DFT results

According to AM05, the scheelite-type yttrium orthovanadate (1 0 1) surface in I41/a (4.6 Å film) has an ionization energy of 6.65 eV.
According to SevenNet-l3i5 (machine-learned potential), a neutral Sr vacancy in tetragonal ordered SrZr0.5Ti0.5O3 in I4/m (30-atom cell, from the pure elements) has a formation energy of 8.25 eV.
According to vdW-DF-C09, rhombohedral KNa2YCl6 (potassium sodium yttrium chloride) in R3 (remark: doubtful) has an effective mass of electrons of 5.42 m_0.
According to HISS, hexagonal Nb2Mo3N5 (niobium molybdenum nitride) in P-6m2 has a DOS within ~0.4 eV of EF of 0.366 states/eV per atom.
According to GGA-PBEsol, rhombohedral KNaLiAu3P2 in R3m (remark: doubtful: the gap is so narrow that the bands may be crossed or inverted) has a theoretical electronic band gap of 0.05 eV.
At the GGA-PBEsol level, monoclinic Ti-Al compound TiAl7 in P2/m shows a DOS within ~0.4 eV of EF of 0.486 states/eV per atom.
According to GGA-PBEsol, Al substituting for Cu in delafossite LaCuO2 in R-3m (1 in 8) has a theoretical largest gap near EF of 1.113 eV and a theoretical energy gap between occupied and unoccupied states of 1.113 eV.
According to MGGAC, Sn on the Ga site (next to 6 Cr, 4 Ga and 4 Mn) in tetragonal Cr-Mn-Ga compound Cr3MnGa2 in P4mm (1 in 8) has a DOS within ~0.4 eV of EF of 0.733 states/eV per atom.
According to r²SCAN, Hf4PdPtNi2Si4 in Pm has a bulk modulus K of 164 GPa.
According to MACE-MPA-0 (machine-learned potential), rhombohedral HfV3C4 (hafnium vanadium carbide) in R-3m has a volume of 9.9 Å3/atom.
At the GGA-PBEsol level, rhombohedral ordered Mg0.25Cd0.5Hg0.25Te in R3m shows a minimum optical phonon frequency ω_min at the Γ point (imaginary modes negative) of 20.95 1/cm.
At the GGA-PBEsol level, tetragonal TiNb2CN2 in I4/mmm shows a theoretical electronic band gap of 0.00 eV.
At the LDA level, tetragonal Pd-Au compound PdAu4 in I4/m shows a DOS within ~0.4 eV of EF of 0.333 states/eV per atom.
At the r²SCAN level, orthorhombic ordered ZnS0.25Se0.5Te0.25 in Amm2 shows a GH of 30.14 GPa, a polycrystalline Young's modulus (Hill) of 77.96 GPa, a frequency of the highest optical mode at Γ in the computed cell of 281.2 1/cm, a VRH Poisson's ratio of 0.293, a longitudinal sound velocity vl (polycrystalline) of 4.458 km s⁻¹ and a vt (polycrystal) of 2.411 km s⁻¹.
At the HSEsol level, a sheet of NbPtS2Se2 in Pm (3 layers) (remark: doubtful) shows a vacuum work function of 5.17 eV.
At the r²SCAN level, the trigonal Pb2SnSTe2 (11-20) surface in P3m1 (11.0 Å film) shows a theoretical electronic band gap of 0.88 eV.